Simulation summary

Hf3 Nb3 Sn2 [R3̄, no. 148]
functional: DFT-PBEsol
D(E) averaged from about 0.4 eV below to about 0.4 eV above EF: 1.054 states/eV per atom

MgSc2Ni [P4/mmm], (110) surface, 6.8 Å film
functional: DFT-r2SCAN
E_vac − EF: 3.39 eV